Computed values

- TiPtAl (space group P63/mmc), no spin: r2SCAN calculated band gap 0.00 eV
- KCr2SbO6 (space group Cmcm): r2SCAN largest atomic moment 2.43 μB, magnetisation 0.00 T, lead of parallel spins over the best other order -10 meV per magnetic atom
- Ba2Sc2O5 (space group P4/nmm): r2SCAN shear modulus 46.8 GPa, Young's modulus 119 GPa
- YMn2GaGe (space group I4mm): r2SCAN largest atomic moment 3.58 μB, magnetisation 0.00 T, size of the spin polarisation at Fermi level 0.0 %, lead of parallel spins over the best other order -112 meV per magnetic atom
- 1T-titanium(IV) sulfide (space group P-3m1): r2SCAN+rVV10 calculated band gap 0.13 eV [expt.: band gap = 0.2 eV (approximate, degenerate semiconductor)]
- TiSb2O6 (space group P3): r2SCAN+D4 volume 13.1 Å³/atom
- NbCoAl (space group Cmcm): r2SCAN largest atomic moment 1.56 μB, magnetisation 0.49 T, size of the spin polarisation at Fermi level 19 %, lead of parallel spins over the best other order 13 meV per magnetic atom
- HoSBr (space group Pmmn): HSE06 (remark: 4f levels left out) calculated band gap 3.77 eV
- nickel(II) hydroxide (Ni(OH)2) (space group Cm): a study of an altermagnet's splitting in HSE06 (with r2SCAN+rVV10's k-mesh correction) (remark: from a coarse k-mesh) mean altermagnetic splitting in HSE06 0.051 eV
- gold trifluoride (AuF3) (space group P6_122): r2SCAN+rVV10 bulk modulus 32 GPa
- GaVMoO7 (space group Pm): PBE formation energy -2.03 eV/atom
- LuAgO2 (space group P63/mmc): HSE06 volume 15.8 Å³/atom
- TcNiAl2 (space group Fm-3m): r2SCAN magnetic moment 0.00 μB/atom
- K2MoCl4 (space group P4/mmm): r2SCAN+rVV10 volume 28.1 Å³/atom
- ScMn8Ge4 (space group P6/mmm): r2SCAN largest atomic moment 4.06 μB, magnetisation 0.42 T, size of the spin polarisation at Fermi level 72 %, lead of parallel spins over the best other order -153 meV per magnetic atom
- Ca2Mn3Sb2O12 (space group P312): r2SCAN volume 12.1 Å³/atom
- Ca2La2BeN4 (space group I4/mmm): HSE06 calculated least direct gap 1.34 eV
- RbAuI2 (space group I-42m): HSE06 calculated least direct gap 3.55 eV
- Ba2FeTiO6 (space group I4/mmm): r2SCAN+U density 6.21 g/cm³, energy above competing phases 33 meV/atom, states at Fermi level 0.07 per eV per atom
- LuBiO3 (space group R-3): r2SCANh magnetic moment 0.00 μB/atom
- Rb2Gd4Pd2O9 (space group C2/m): r2SCAN volume 15.5 Å³/atom
- AcIrSi3 (space group I4mm): r2SCAN formation energy -0.82 eV/atom
- Hf2OsB2 (space group P4/mbm): r2SCAN magnetic moment 0.00 μB/atom
- α-Rb2Te (space group Pnma): r2SCAN+rVV10 bulk modulus 13 GPa
- LuHf2TaO8 (space group P1): HSE06 calculated least direct gap 5.30 eV
- wolframite indium niobate: r2SCAN+rVV10 magnetic moment 0.00 μB/atom
- K4TlI5 (space group C2/m): PBE magnetic moment 0.00 μB/atom
- Zr3Ni4Ge4 (space group Immm): r2SCAN magnetic moment 0.00 μB/atom
- KBe2AlF8 (space group C2/m): G₀W₀@r2SCAN, before the exciton calculated band gap by G0W0, before the exciton 12.73 eV
- RbBiMgPdO6 (space group P312): PBEsol, quasi-harmonic to first order mean linear thermal expansion at 300 K by PBEsol 16.2 10⁻⁶/K, mean Grüneisen parameter at 300 K by PBEsol 0.93, thermal pressure coefficient at 300 K by PBEsol 1.75 MPa/K, thermal expansion along a at 300 K by PBEsol 7.7 10⁻⁶/K, thermal expansion along b at 300 K by PBEsol 7.7 10⁻⁶/K, thermal expansion along c at 300 K by PBEsol 33.0 10⁻⁶/K
- YScCu2Al (space group P4_2/mnm): r2SCAN density 5.16 g/cm³, energy above competing phases 54 meV/atom, cohesive energy 4.25 eV/atom, states at Fermi level 0.79 per eV per atom
- K2CoMnS4 (space group I-4): r2SCAN formation energy -0.96 eV/atom